DFT results

DFT-r2SCAN run on GaY3O6 (Cmc21), +0.8% axial strain in the [100] direction (remark: doubtful) finished: hole mass (harmonic mean over directions) = 1.886 m_e
PET-OMat-S (machine-learned potential) run on Ni2Co (C2/m), -3% strain along [010], no Poisson relaxation finished: energy relative to the unstrained cell = 8.348 meV/atom, uniaxial stress, positive in tension = -8.508 GPa
DFT-r2SCAN run on In4GeO3 (I4/mmm) finished: density = 7.244 g/cm³, mean distance to the nearest neighbour = 2.382 Å, lattice constant a = 5.222 Å, lattice constant c = 9.749 Å, mean distance from the O site to its 6 nearest neighbours = 2.534 Å
MGGAC run on Cu5MnP (P4/mmm) finished: magnetic moment = 0.67 μB/atom
rMGGAC run on NbWO4 (I41md) finished: calculated band gap = 0.00 eV
DFT-r2SCAN run on CaRuCoO6 (P-31m) finished: magnetic moment = 0.52 μB/atom
DFT-HSE06 run on ZrAu3 (Pmmn), -1.5% biaxial strain in the (010) plane finished: density of states within about 0.2 eV of the Fermi level = 0.381 states/eV per atom, energy relative to the unstrained cell = 4.928 meV/atom, mean in-plane stress, positive in tension = -2.859 GPa
evGW@r2SCAN run on BiHg2SbO6 (R-3) finished: calculated smallest direct gap = 3.312 eV, median energy of the optical transitions = 7.449 eV
DFT-PBEsol run on MnSTe (F-43m) finished: formation energy = -0.57 eV/atom
DFT-HSE06 run on PbBa2Ge2O7 (I4/mmm), under 10 GPa finished: calculated smallest direct gap = 3.747 eV
DFT-PBEsol run on Co3Ga2In2 (R-3m) finished: volume = 14.6 Å³/atom
DFT-HSE06 run on Sn2GaAlBa2H2 (P3m1), +0.75% axial strain in the [0001] direction finished: calculated smallest direct gap = 1.039 eV
revTPSS run on FeRbCl3 (Pm-3m) finished: magnetic moment = 0.00 μB/atom
BEEF-vdW run on In4AuAg (Amm2) finished: density of states within about 0.4 eV of the Fermi level = 0.352 states/eV per atom
DFT-PBEsol run on MnFe3Co3Pt (Pmm2), +1.6% biaxial strain in the (010) plane finished: density of states within about 0.2 eV of the Fermi level = 0.877 states/eV per atom, spin polarisation near the Fermi level = -9.08 %, largest spin moment on one atom = 2.772 μB, energy relative to the unstrained cell = 6.800 meV/atom, mean in-plane stress, positive in tension = 5.693 GPa
HSE06+D3(BJ) run on C16F8I2 (P21/c), under 2 GPa finished: calculated band gap = 2.77 eV